DFT results

Q: What does r²SCAN give for tetragonal MgRh₂Ga₄ (P4₂/mnm)?
A: The reflection dip wavelength λ_dip is 660 nm and the dip reflectivity R_dip is 45 %.

Q: What does r²SCAN give for La2Mg12Ag5 (R-3m)?
A: The reflection dip wavelength λ_dip is 480 nm and the dip reflectivity R_dip is 53 %.